Computed values

Al1 Co6 In5 (Cmmm, No. 65) was studied in MACE-MPA-0 (machine-learned potential), where its shear modulus (VRH average) equals 61.47 GPa, its Young's modulus (Voigt–Reuss–Hill average) equals 159.7 GPa, its VRH Poisson's ratio equals 0.299, its polycrystalline longitudinal sound velocity equals 4.883 km s⁻¹, its aggregate shear-wave velocity VS equals 2.616 km s⁻¹ and its Debye temperature ΘD from the average sound velocity equals 355.0 K.

Cl1 H1 Mn1 O1 (Cmc2₁, No. 36) was studied in SOGGA11 (remark: doubtful: it includes the strain energy of another functional's geometry), where its formation energy equals -0.89 eV atom⁻¹.

Ba4 P1 Rh1 (C2/m, No. 12) (under biaxial strain of +0.8% in the (001) plane) was studied in PBEsol, where its volume per atom equals 45.8 Å3/atom.

Be1 Cd4 Mg1 S6 (Cm, No. 8) (keeping the MgBeHg₄S₆ lattice) was studied in r2SCANh, where its calculated Eg^dir equals 2.883 eV.

Ag3 F7 Ti1 (Cm, No. 8) was studied in PBEsol, where its conduction-band effective mass equals 0.72 m₀.

Cr1 In1 Te4 (P2/m, No. 10) (-3% [010] uniaxial strain) was studied in r²SCAN, where its average DOS within approximately ±0.4 eV of the Fermi level equals 0.413 states/eV per atom and its largest atomic spin magnetic moment equals 2.718 μ_B.

MgAgHg2Te4 (Ama2) was studied in PET-MAD-S 1.6 (machine-learned potential), where its formation energy equals -0.35 eV atom⁻¹.

As2 C1 Sc4 (I4/mmm, No. 139) was studied in r²SCAN, where its average DOS within approximately ±0.2 eV of the Fermi level equals 0.816 states/eV per atom, its shear modulus (VRH average) equals 56.47 GPa, its Young's modulus (Voigt–Reuss–Hill average) equals 141.9 GPa, its c11 equals 207.2 GPa, its c12 equals 19.55 GPa and its c13 equals 50.82 GPa.

B1 C1 Mg4 (P-3m1, No. 164) (P-3m1 ordering, 100% unlike pairs) was studied in PBEsol, where its average DOS within approximately ±0.4 eV of the Fermi level equals 0.286 states/eV per atom and its energy relative to the ordered P3m1 structure equals 0.011 meV atom⁻¹.

B2 CuZr was studied in PBEsol, where its average DOS within approximately ±0.2 eV of the Fermi level equals 1.347 states/eV per atom and its mean magnitude of the group velocity on the Fermi surface equals 3.072 10⁵ m/s.

Within r²SCAN, Ba2 Bi1 O6 Ta1 (Amm2, No. 38) is found to have an a of 8.327 Å, a cell parameter along the b axis of 6.335 Å, a lattice parameter c of 6.409 Å, a D_calc of 7.471 g/cm^3 and an average distance from each atom to its closest neighbor of 2.147 Å.

Cl4 Sb4 Se3 Te1 (P3m1, No. 156) was studied in HSE06+D3, where its conduction-band effective mass equals 0.27 m₀.